First-principles data

At the PBE0-D3(BJ)//ωB97X-D3(BJ) level, In(C2H5)2F + Zn(C2H5)2 → In(C2H5)3 + Zn(C2H5)F (gas-phase ligand exchange) (remark: not checked against measurements; the saddle lies below the separated products; part of the path wasn't followed, so the barrier may be higher) shows an enthalpy change from the separated reactants to the singlet activated complex at 298 K of -52.4 kJ mol⁻¹. According to r2SCAN+rVV10//rev-vdW-DF2, the dissociation of adsorbed HCHO into adsorbed CH2 and O on Ir(111) at an EtCp precoverage of 1.9 nm⁻² (A = 1.61 nm²) (remark: not checked against measurements; an adsorbed state may be short-lived) has an energy of reaction with all species adsorbed separately of -0.19 eV. According to HSE06, a Mn_i center in zinc-blende SiGe (an ordered alloy, charge +1, spin 2, about C3v symmetry, nucleus: Ge with 4 Si at 2.40 Å, 4.8 Å from the atom with the most spin) (remark: the isotropic part lacks core polarization) has a ⁷³Ge principal hyperfine coupling constant of smallest magnitude of 2.44 MHz, a ⁷³Ge hyperfine principal value A2 (ordered by magnitude) of 2.63 MHz and a germanium-73 hyperfine interaction along the principal axis of strongest coupling of 2.63 MHz. At the r2SCAN + harmonic transition-state theory level, N_i migration in Ti2AlC (P6_3/mmc, No. 194) (fast-diffusion direction, parallel to the (001) plane) (remark: not checked against measurements; most of the impurity would be trapped at vacancies, so a measured diffusivity would be lower; reaching this path from the most stable site may cost more) shows a log10 of the diffusion coefficient in m²/s at 100 °C of -24.7, a log10 of the diffusion coefficient in m²/s at 400 °C of -16.2, a log10 of the diffusion coefficient in m²/s at 800 °C of -12.2, an Arrhenius activation energy Ea of diffusion at 400 °C of 1.42 eV and a log₁₀[D₀/(m² s⁻¹)] at 400 °C of -5.5. According to r2SCAN+rVV10//rev-vdW-DF2, solid Fe(C5H4I)(C5H5) (C5H4I has SMILES Ic1cc[cH-]c1) (molecular crystal, space group Pc, 4 formula units per primitive cell) (remark: the same calculation in rev-vdW-DF2 missed its lab check on differences between like compounds; melting and decomposition are ignored) has a log10(p_vap/Pa) at 25 °C of -0.6, a log10(p_vap/Pa) at 75 °C of 1.7, a log10(p_vap/Pa) at 125 °C of 3.3 and a T_subl at p_sat = 1 Torr of 361 K. At the r2SCAN ΔSCF level, a Ga atom (neighbours O at 1.88, 1.90, 1.94, 1.96 and 2.05 Å; nearest metal Ga at 2.92 Å) in amorphous gallium-zinc oxide (5:1 Ga:Zn) (defect-free quenched configuration #7) (remark: not checked against measurements; a learned potential made the glass) shows a core-electron binding energy shift ΔCEBE of Ga 2p from the Ga mean in the defect-free film of 0.06 eV. At the DD-PBE0 on HSE06 geometries level, the Nb_Hf–O_i complex in monoclinic HfO2 (charge -2, spin 1/2, about C1 symmetry, nucleus: O with 3 Hf at 2.14 to 2.21 Å and 1 Nb at 2.32 Å, 2.32 Å from the atom with the most spin) shows a ¹⁷O A_iso of -0.92 MHz, a ¹⁷O dipolar hyperfine coupling T (A∥ = a_iso + 2T) of -2.18 MHz, a ¹⁷O CQ of -0.78 MHz and a spin density integrated over the atom's Voronoi cell of 0.023 electrons. According to HSE06-D3(BJ)//r2SCAN+rVV10, the reaction O-TaCl2(OH)2* + H2O → O-TaCl(OH)3* + HCl (co-reactant's ligand exchange; following O-H* + TaCl5 → O-TaCl4* + HCl and then O-TaCl4* + H2O → O-TaCl3(OH)* + HCl and then O-TaCl3(OH)* + H2O → O-TaCl2(OH)2* + HCl; the grafted Ta is bonded to one O and one OH of the surface) on α-cristobalite SiO2(101) surface with 4.9 single silanol groups/nm² (simulation cell of area 1.63 nm²) (remark: not checked against measurements) has an initial-state adsorption energy ΔE_ads (negative if energetically favourable) of -0.81 eV, a reaction energy from separated reactants to separated products of 0.56 eV, an overall reaction energy at the most favourable site found (isolated reactants → isolated products) of 0.17 eV, a ΔE (separated reactants → adsorbed products, before desorption) of 0.00 eV and a desorption energy of the gas-phase product of 0.56 eV. At the PW6B95-D3(BJ)//ωB97X-D3(BJ) level, the gas-phase conversion of MoI4 to Mo(NH2NH)I3 via protonolysis by N2H4 with release of HI (remark: the same calculation in ωB97M-V missed its lab check on activation energies; the saddle lies below the separated products) shows an activation enthalpy at 298 K relative to the separated reactants on the triplet surface of -3.1 kJ mol⁻¹. According to HISS, V_O near the a-SiO2/1L-MoS2 interface (4.5 Å into the amorphous SiO2 from interface 1, total charge 0, reaction: Si-Si + a free H atom → Si• + H-Si, or a bridge of H) (remark: one path at one site in one model; may include a change elsewhere in the stack; not checked against measurements) has a saddle-point energy relative to the neutral site and a free H atom of 0.14 eV and a relative energy of the final state, neutral site plus free H atom as reference of -0.70 eV. According to r2SCAN ΔSCF on r2SCAN+rVV10 geometries, a surface Ti atom (bonded to 5 O, and to N of the adsorbate; 1.5 Å below the adsorbate-free surface's top heavy atom) beside intact adsorbed pyridine on hydroxylated anatase TiO2(001) at a terminal OH coverage of 4.7 nm⁻² (at a coverage of 0.78/nm²) (remark: the real surface's full reconstruction is left out; its calibration, in a metal, may not carry over; less sure for a transition metal in a compound) has a Ti 2p3/2 core-level binding energy (CLBE, from the surface's pre-adsorption vacuum level, aligned to one measured peak) of 463.42 eV. According to PBE0-D3(BJ)/SMD//B3LYP-D4, the aqueous cleavage of the Si-N bond of Si(CH3)(NH2)2-NHSiH3 (a cluster model of SiCN) by HF2⁻ with NH4⁺ (3 further explicit waters, etchant at 1 mol/L, its parts already together, associative path) (remark: this method missed its lab check; probably overstates the barrier, as another protonated group would leave first; another path, with a much lower barrier, may be taken instead; ωB97M-V's Si-N barriers are far below those from measured etch rates) has a maximum Gibbs energy rise from the reactants or any minimum to a later transition state at 25 °C of 37.5 kJ mol⁻¹ and a log10(k_Eyring/s⁻¹) per bond at 25 °C with 1 mol/L pre-associated etchant of 6.2.